Computed values

crystal & symmetry & functional & valence spin splitting [meV] & valence spin splitting coefficient α [eV Å] & conduction spin splitting [meV] & conduction spin splitting coefficient α [eV Å] \\
\hline
monoclinic Sr2BiInO6 & P2_1/c, monoclinic & r2SCAN+SOC & 0.00 & 0.00 & 0.00 & 0.00 \\